Calculated properties

According to DFT-r2SCAN, Al-doped Σ11 (113)[1-10] symmetric tilt grain boundary in fcc Au (one solute atom per 0.71 nm²) (remark: not checked against measurements; a lower, rearranged form isn't counted) has a surface segregation energy from a substitutional site in bulk Au, solute left at its as-cleaved site (negative if bound) of 0.54 eV.